Q: What does vdW-DF-cx give for yttrium disilicide (YSi₂) [#191]?
A: The computed band gap is 0.0 eV.
When YSi2 (phase not stated) is measured, the band gap is 0 eV (metallic, no gap).

Q: What does rVV10 give for titanium ditelluride (TiTe₂) [#186] (biaxial ε_∥ = +1.5%, (0001) plane)?
A: The lowest optical phonon at the zone centre (negative if imaginary) is 19.62 cm⁻¹.

Task: estimate the r²SCAN+D3(BJ) result for Sc₄SSeTe₄ [#6].
Answer: hole mass (harmonic mean over directions) 0.310 m_e

Task: estimate the PET-OMAD-S (machine-learned potential) result for YTlS₂ [#12].
Answer: volume 25 Å³ per atom

Task: estimate the rVV10 result for HfRuIBr5 [Cm].
Answer: shear modulus (Hill average) 9.05 GPa, Young's modulus (Hill average) 23.20 GPa, highest zone-centre vibration of the computed cell 233.8 cm⁻¹ and Poisson's ratio (Hill average) 0.281

Q: What does PET-OMAD-S (machine-learned potential) give for Mg₃Pt₂Au [#123] (biaxial ε_∥ = -1.5%, (110) plane) (remark: without LO-TO splitting)?
A: The highest zone-center phonon is 320 cm⁻¹.

Task: estimate the HSE12 result for LuTaC2 [R-3m].
Answer: volume 12 Å³ per atom

Q: What does r²SCAN+D3(BJ) give for In₄TeSe₂S [#8] (biaxial ε_∥ = -4.5%, (100) plane)?
A: The longest distance from Se to its first shell of neighbours is 2.625 Å and the strain normal to the (100) plane is 3.316 %.